compound & space group & method & absorption cross section per unit volume of a small sphere in water from 400 to 700 nm [μm²/μm³] & absorption cross section per unit volume of a small sphere in water from 700 to 1350 nm [μm²/μm³] \\
\hline
trigonal SrMgCu2Si2 & P-3m1, #164 & DFT-r2SCAN & 15 & 11 \\